DFT results

Tb(101̄0) on SrWO₄(001) / r2SCAN+rVV10 / d_min (film–substrate): 2.21 angstrom / interfacial dipole: 0.43 eV
TmTl(111) on BaS(100) / r2SCAN+rVV10 / d_min (film–substrate): 2.67 angstrom / interfacial dipole: 1.07 eV